Calculated properties

Within MACE-MPA-0+D3(BJ) (machine-learned potential), Cd<sub>4</sub>MgS<sub>3</sub>Te<sub>2</sub> [R3m] (-3% [0001] uniaxial strain) is found to have a strain energy of 4.151 meV per atom and a uniaxial stress (+ tensile, − compressive) of -1.502 GPa.
LaY<sub>3</sub>Ge<sub>2</sub>Mo<sub>2</sub>O<sub>16</sub> [C2] (under biaxial strain of +1.5% in the (010) plane) was studied in DFT (PBEsol), where its strain energy equals 4.845 meV per atom and its average in-plane normal stress (+ tensile, − compressive) equals 4.206 GPa.
Within SevenNet-0 (machine-learned potential), Sn<sub>2</sub>GePb [I-42d] (-0.75% [001] uniaxial strain) is found to have a strain energy of 0.108 meV per atom and a uniaxial stress (+ tensile, − compressive) of -0.131 GPa.
Within PET-MAD-S 1.6 (machine-learned potential), Sn<sub>2</sub>Ir [Fm-3m] (+1.6% equibiaxial strain in (001), other strain components zero) is found to have a strain energy of 7.951 meV per atom and an average in-plane normal stress (+ tensile, − compressive) of 3.516 GPa.
Within HSEsol+SOC, CdZnFr<sub>2</sub>As<sub>2</sub> [P-6m2] (under biaxial strain of +0.5% in the (0001) plane) is found to have a strain energy of 0.536 meV per atom and an average in-plane normal stress (+ tensile, − compressive) of 0.527 GPa.
Mo<sub>4</sub>W<sub>2</sub>Nb [C2/m] (-0.8% [001] uniaxial strain) was studied in PET-MAD-S 1.6 (machine-learned potential), where its strain energy equals 0.788 meV per atom and its uniaxial stress (+ tensile, − compressive) equals -1.978 GPa.
Bi<sub>2</sub>AuCuTe<sub>6</sub> [Cm] (+2.4% [001] uniaxial strain, lateral dimensions fixed) was studied in r2SCAN meta-GGA, where its strain energy equals 4.106 meV per atom and its uniaxial stress (+ tensile, − compressive) equals 1.573 GPa.
C<sub>6</sub>H<sub>6</sub>N<sub>4</sub>O<sub>2</sub> [P-1] (under biaxial strain of +3% in the (001) plane) was studied in r2SCAN+D3(BJ), where its strain energy equals 1.447 meV per atom and its average in-plane normal stress (+ tensile, − compressive) equals 0.826 GPa.
Ta<sub>2</sub>Ag<sub>2</sub>Se<sub>5</sub>S [Cm] (-1% [010] uniaxial strain) was studied in PET-OMAD-S (machine-learned potential), where its strain energy equals 0.669 meV per atom and its uniaxial stress (+ tensile, − compressive) equals -1.090 GPa.
Within MS-PBEl, SnPb<sub>5</sub>S<sub>5</sub>Se [Pm] (+1% [100] uniaxial strain) is found to have a strain energy of 0.228 meV per atom and a uniaxial stress (+ tensile, − compressive) of 0.378 GPa.
Within DFT (PBEsol), PdCo<sub>2</sub>CrN [P4/mmm] (+2.4% [001] uniaxial strain) (remark: doubtful: two programs disagree under PBEsol) is found to have a strain energy of 7.198 meV per atom and a uniaxial stress (+ tensile, − compressive) of 8.514 GPa.
Within DFT (PBEsol), Na2ScInCl6 [R3] (+0.75% uniaxial strain along [1-100]) is found to have a strain energy of 0.049 meV per atom and a uniaxial stress (+ tensile, − compressive) of 0.118 GPa.
Ga<sub>3</sub>Co<sub>2</sub>Fe [P4/mmm] (under biaxial strain of +2% in the (001) plane) was studied in SevenNet-0 (machine-learned potential), where its strain energy equals 4.696 meV per atom and its average in-plane normal stress (+ tensile, − compressive) equals 3.126 GPa.
TiZrK<sub>2</sub>O<sub>6</sub> [Cm] (+1.6% [100] uniaxial strain, lateral dimensions fixed) was studied in PET-OMAD-S (machine-learned potential), where its strain energy equals 1.509 meV per atom and its uniaxial stress (+ tensile, − compressive) equals 2.266 GPa.
Within PET-OMAD-S (machine-learned potential), PbZrO3 [P21/m] (+2.4% uniaxial strain along [010], other dimensions held) is found to have a strain energy of 4.313 meV per atom and a uniaxial stress (+ tensile, − compressive) of 3.969 GPa.
ZnCu<sub>2</sub>Si<sub>2</sub> [C2/m] (under biaxial strain of +2% in the (001) plane) was studied in HSEsol (remark: doubtful), where its strain energy equals 6.330 meV per atom.